DFT results

With DFT-HSE06, we obtain for interstitial hydrogen near the GeO₂/Ge(001) heterointerface (7.7 Å into the Ge from interface 2, bonded to 2 Ge at charge +1, bonded to 1 Ge at charge -1) (remark: one site in one model; a metastable level; this method missed its lab check) a +1/0 trap level above the germanium valence band edge of 0.47 eV, an EC − Et (+1/0, Ge) of 0.20 eV, a (+1/0) charge transition level above the a-GeO₂ VBM of 3.66 eV and a depth of the (+1/0) defect level below the conduction band edge of amorphous GeO₂ of 1.52 eV.